According to PBE+D3, the (11-20) face of CuPt-ordered In0.5Al0.5P (thickness t = 8.1 Å) has an electron affinity of 3.9 eV.
According to HSE06, the (010) surface of GeSc2SeTe3 (Imm2) (8.8 Å film) has an electron affinity of 3.7 eV.
According to PBE+D3(BJ), the (11-20) face of ZnHgMgTe3 (P3m1, #156) (thickness t = 9.0 Å) has an electron affinity of 3.8 eV.
According to SCAN, the (001) face of B-Ta2O5 (thickness t = 8.0 Å) has an electron affinity of 5.3 eV. In experiments on Ta2O5 (phase not stated), the electron affinity is 3.3 eV.
At the PBEsol level, the (11-20) face of O3-ScNaO2 (R-3m, #166) (thickness t = 4.7 Å) shows an electron affinity of 1.8 eV.
According to HSEsol, a sheet of In2Al2Se3Te3 (remark: doubtful) has an electron affinity of 5.2 eV.
According to HSE06@PBE, the (010) face of ordered Sn0.5Ge0.5N (Ima2, #46) (thickness t = 11.7 Å) has an electron affinity of 3.5 eV.
According to RPBE, the (10-10) surface of w-BN (P63mc) (13.2 Å film) has an electron affinity of 2.5 eV. Measurements on BN (cubic, F-43m) find an electron affinity of -0.3 eV.
At the PBEsol level, the (010) face of ordered Sc0.75In0.25N (C2/m, #12) (thickness t = 6.4 Å) shows an electron affinity of 3.2 eV.
At the HSE06@PBE level, a sheet of WMoO6 (Pmc21) (1 layer) (remark: doubtful) shows an electron affinity of 7.1 eV.
At the HSE06@PBE level, a freestanding sheet of ZnCl2 (R-3m, #166) (2-layer) shows an electron affinity of 3.0 eV.
According to PBEsol+D3(BJ), a thin film exposing the (100) face of SiO2 (slab thickness of about 13 Å) has an electron affinity of 4.0 eV.